First-principles data

When MgCoRu2C (P4/mmm) is calculated with DFT-r2SCAN, the reflectance dip wavelength is 400 nm and the reflectance R(λ_dip) is 47 %.